Crystal  Symmetry  System  Method  Result  experiment
NiMnTe  P4/nmm  -  r²SCAN  formation energy from the elements -0.21 eV atom⁻¹  -
AuNi3As8  R-3  -  r²SCAN  calculated band gap 0.00 eV  -
Pb2RbCl5  I4/mcm  -  r²SCAN+rVV10  theoretical density 5.06 g cm⁻³; cohesion energy 3.39 eV atom⁻¹  Pb2RbCl5 (monoclinic, P21/c): density = 5.041 g/cm³
AlGdB4  Cmmm  -  r²SCAN  theoretical density 6.09 g cm⁻³; formation energy ΔEcp relative to the most competing phases 32 meV atom⁻¹; cohesion energy 5.90 eV atom⁻¹; D(EF) 0.12 per eV per atom  -
Zn2CuCa2P3  P63/mmc  -  PBE  calculated Eg^dir 0.40 eV  -
AlBe2CuSe4  Pc  -  DD-r²SCANH with spin-orbit coupling  calculated band gap 3.59 eV  -
β-Li3PO4  Pmn21  -  r²SCAN  theoretical density 2.51 g cm⁻³; formation energy ΔEcp relative to the most competing phases -151 meV atom⁻¹; cohesion energy 5.02 eV atom⁻¹  density = 2.48 g/cm³ (lithiophosphate, X-ray)
Sn3CaSe4  Pm-3m  -  r²SCAN+rVV10  magnetization M 0.00 μB/atom  -
MnCoSe2  R3m  -  HSE06  calculated band gap 2.45 eV  -
PtPdBaSb2  I4/mmm  -  r²SCAN  incompressibility 84 GPa  -
K2LiScH6  Fm-3m  no spin  r²SCAN  formation energy from the elements -0.39 eV atom⁻¹  -
LiPa3Sb5  P63/mcm  no spin  r²SCAN+rVV10  formation energy from the elements -0.64 eV atom⁻¹  -
FeFrF3  Ama2  -  r²SCAN+U  formation energy from the elements -2.70 eV atom⁻¹  -
NiZnTl2F6  P4/mmm  -  r²SCAN+U  calculated band gap 3.72 eV  -
manganese chromate  Cmmm  element: Cr  PBEsol+U+V  average linear-response Hubbard U 7.74 eV; metal–ligand Hubbard ⟨V⟩ (LR) 1.57 eV; d-orbital contribution to the valence band maximum from PBEsol+U+V 6 %  -
Mg2TiGeO6  R3  -  r²SCANh  mean atomic volume 9.9 Å³/atom  -